Computed values

| Formula | Symmetry | System | Method | Remark | Activation energy for interstitial diffusion at equilibrium under Ir-rich conditions, referenced to the most stable site [eV] | Activation energy for interstitial diffusion at equilibrium under O-rich conditions, referenced to the most stable site [eV] |
|---|---|---|---|---|---|---|
| IrO2 | P42/mnm | dissolved Mg, rich limits set by the pure elements or spontaneous vacancies, ignoring other compounds | r2SCAN | not checked against measurements; this route is in doubt | 3.13 | 5.98 |